Computed values

The (112) surface plane of tetragonal GeO2 (germania) (#122) was studied in r2SCAN meta-GGA, where its surface energy equals 1.27 J/m2.
orthorhombic Al2GaP3 (#44) (temperature: 300, grain: 20, mass of: Ga, mass: 27.0) was studied in Boltzmann equation in r2SCAN, with Ga's mass set to 27, where its share of the lattice thermal conductivity that is tunnelling between modes at 300 K by the Boltzmann equation in r2SCAN, with one element's mass changed equals 0.31 %, its share of the heat-carrying phonons' scattering that is by four-phonon collisions at 300 K by the Boltzmann equation in r2SCAN, with one element's mass changed equals 8.4 %, its free path beyond which half of the heat is carried at 300 K by the Boltzmann equation in r2SCAN, with one element's mass changed equals 242.1 nm, its lattice thermal conductivity along a at 300 K by the Boltzmann equation in r2SCAN, with one element's mass changed equals 96.77 W/(m K), its lattice thermal conductivity along b at 300 K by the Boltzmann equation in r2SCAN, with one element's mass changed equals 91.96 W/(m K) and its lattice thermal conductivity along c at 300 K by the Boltzmann equation in r2SCAN, with one element's mass changed equals 96.30 W/(m K).